Ba<sub>2</sub>In<sub>2</sub>SnN<sub>4</sub> (C2/c), treated as non-magnetic | r2SCAN meta-GGA | mass per unit volume 6.38 g/cm³ | atomisation energy per atom 3.69 eV/atom
V<sub>3</sub>PdAu<sub>2</sub> (C2/m), double counting: fixed, bands: pbesol, kelvin: 600 | PBEsol+DMFT at 600 K with a fixed double counting | DMFT magnetic-ion character of the band-edge states (lesser of the two edge values, 0 if there is no gap or a broad band defines it) 0.00 %